Crystal & Symmetry & System & Method & Remark & Result \\
\hline
gas-phase reaction V(N(CH$_3$)$_2$)4 + AlH$_3$ → VH(N(CH$_3$)$_2$)3 + AlH$_2$(N(CH$_3$)$_2$) & - & - & ωB97X-D3(BJ) & - & entropy change of the reaction at 298 K and 1 bar 34.7 J/(mol K); change in zero-point energy on reaction 6.0 kJ/mol \\
ZnTe (F-43m) with Sb on 3.12% of the Te sites (5.6×10²⁰ cm⁻³) & - & periodic array of neutral dopants, at the undoped r2SCAN+rVV10 lattice & r2SCAN & the same calculation in HSE06 missed its lab check & rigid-band optical mass change on switching on spin-orbit coupling (undoped host at the same hole concentration) 13 % \\
bare Ge(100), with buckled dimers (p(2×2)) & - & C atom (bonded to 2 H, O and C; one of 4 alike) of intact adsorbed Si(OEt)4, coverage 0.78 per nm² & r2SCAN ΔSCF on r2SCAN+rVV10 geometries & not checked against measurements & ΔE$_B$(C 1s) relative to gas-phase tetraethyl orthosilicate (C bonded to 2 H, O and C) -0.22 eV; initial-state part of the C 1s shift (relative to C bonded to 2 H, O and C in gaseous Si(OEt)4) 1.13 eV; final-state (screening) part of the C 1s shift (relative to C bonded to 2 H, O and C in gaseous Si(OEt)4) -1.35 eV \\
zircon (ZrSiO$_4$) & - & N replacing O adjacent to an O vacancy, in the lowest form on its migration path & r2SCAN & a rival form or path lies close; not checked against measurements & relaxation volume at charge -1, Fermi level at the top of the valence band -0.3 Å3; Ω$_{rel}$ for q = -1 with E$_F$ at the conduction-band minimum -4.7 Å3 \\
a-In-Zn-O (cation ratio In:Zn = 2:1) & - & Zn atom (bonded to 4 O; 2.79 Å from the defect) at interstitial H (charge -1; as H on metal; nearest metals In at 1.9 Å, In at 2.0 Å, Zn at 2.5 Å, Zn at 2.8 Å and In at 3.0 Å) & HSE06 on r2SCAN geometries & such values missed their lab check; a learned potential made the glass; usually not the lowest form at this charge & ⁶⁷Zn quadrupolar coupling constant C_Q -22.4 MHz \\
barium interstitial in amorphous Si$_2$N$_2$O & - & charge +2, Fermi level at mid-gap, mean over cells' lowest sites & DD-PBE0 on r2SCAN geometries & not checked against measurements; a learned potential made the glass & insertion energy relative to an isolated Ba atom -3.64 eV \\
quartz (silica) & P3$_2$21, No. 154 & C replacing O adjacent to S replacing O, in its lowest form at each charge & DD-r2SCAN & not checked against measurements & relaxation volume in charge state 0 13.4 Å3; rate of change of formation energy with (001) in-plane biaxial tensile strain at charge 0 -27 meV/%; dE_f/dε for uniaxial stress ∥ [100] (ε > 0 in tension, q = 0, min. over orientations) -70 meV/%; dE_f/dε for uniaxial stress ∥ [100] (ε > 0 in tension, q = 0, max. over orientations) 21 meV/% \\
amorphous oxide with a metal composition of In:Ga:Zn = 1:1:2 & - & O atom (neighbours Ga at 1.84 Å (which has 4 O), Ga at 1.88 Å (4 O), Zn at 2.06 Å (4 O), Zn at 2.44 Å (4 O)), defect-free, quenched sample 5, 1 eV broadening, energy scale calibrated to ZnO's measured peak & LAK with a full core hole on r2SCAN geometries & such values missed their lab check; a learned potential made the glass & O K-edge onset energy (σ = 0.25 Mb) 532.93 eV; center of mass of the O K-edge XAS spectrum between 528 and 548 eV 538.43 eV; energy position E$_{max}$ of the only O K-edge XAS maximum 535.1 eV \\
a-In-Ga-O (cation ratio In:Ga = 3:1) & - & O atom (bonded to 4 In at 2.13 to 2.30 Å), defect-free, quenched sample 5 & LAK on r2SCAN geometries & such values missed their lab check; a learned potential made the glass & ¹⁷O QCC (C_Q) -2.23 MHz \\
Ti3SiC2 & P63/mmc & Ca migration by the vacancy mechanism, on Si's site, paired with a vacancy of Si & RPBE on r2SCAN geometries & the same calculation in r2SCAN missed its lab check; diffusion in real samples may be far faster & E$_a$ for diffusion, equilibrium c$_v$, vs. bulk Si 2.90 eV \\
zinc-blende CdTe & F-43m & Re on Cd's site, net spin 0 μB at charge +1 and 1 μB at charge 0, in a metastable form at charge 0 & DD-r2SCAN & a lower electronic state was found; such values missed their lab check & relaxation energy in charge state +1, from the equilibrium geometry of charge state 0 0.26 eV; S$_{HR}$ in charge state +1, from the geometry of charge state 0 25; ħΩ (charge +1, +1/0 configuration coordinate) 9 meV; relaxation energy in charge state 0, from the equilibrium geometry of charge state +1 0.25 eV; S$_{HR}$ in charge state 0, from the geometry of charge state +1 24; ħΩ (charge 0, +1/0 configuration coordinate) 9 meV \\
GaAlAs$_2$:Te (P-4m2, 6.25% of As sites, [Te] = 1.4×10²¹ cm⁻³) & - & ordered alloy, periodic array of neutral dopants, at the undoped r2SCAN lattice, no spin-orbit coupling & TASK on r2SCAN geometries & not checked against measurements & penetration of the Fermi level into the rigid conduction band of the undoped host filled with as many electrons 0.586 eV; DOS(E$_F$) of the pristine host under equivalent rigid-band electron doping 6.9e+21 per eV per cm³ \\